Calculated properties

crystal & space group & system & functional & remark & result \\
\hline
CaLaNiCu & Amm2 & (010) surface plane, 3.9 Å film & SevenNet-l3i5 (machine-learned potential) & - & surface energy 0.68 J/m2 \\
Pb2TaRuO6 & R-3 & (11-20) surface plane, 5.6 Å film & r2SCAN+rVV10 & doubtful: it includes the strain energy of another functional's geometry & surface energy 1.03 J/m2 \\
MnFe4 & R-3m & (0001) surface, 4.0 Å film & PBEsol & - & total magnetic moment per atom 2.22 μB/atom \\
Ta3Mn & P4/mmm & (110) surface, 4.4 Å film & HSE06 & - & work function 4.59 eV \\
Ga8TeSe5S2 & Pm & Ge substituting for Ga (site 1 of 8), 1 in 32 & MACE-MPA-0+D3(BJ) (machine-learned potential) & - & substitution energy E_sub 1.06 eV \\
YAlO3 & Pnma & La substituting for Y, 1 in 8 & HSE06 & - & cell parameter a 5.324 Å; lattice constant b 7.396 Å; length of lattice vector c 5.200 Å; mean dopant–neighbour distance over the 8 closest atoms 2.498 Å; per-atom volume change ΔV/V_0 1.084 % \\
Mg12RhIn3 & P4/mmm & Pb_{In} defect (site 2 of 2), 1 in 6 & HSE06 & - & average DOS within approximately ±0.4 eV of the Fermi level 0.365 states/eV per atom \\
HfZr2Rh2NiAl3 & Amm2 & (010) surface plane, 12.1 Å film & HSE06 & - & calculated bandgap 0.00 eV \\
TiTa & Cmmm & (100) surface plane, 6.9 Å film & HSE06 & - & calculated bandgap 0.00 eV \\
Sr2AlGeP & P2_1/m & (010) surface plane, 8.5 Å film & HISS & - & ionization potential (IP) 3.10 eV \\
Be2Si2AsP3 & C2 & - & GAM & - & volume per atom 17.3 A^3/atom \\
LaYAl2 & Fm-3m & neutral B_{i} defect, 32-atom cell, from the pure elements & r2SCAN+SOC & - & E_f 0.86 eV \\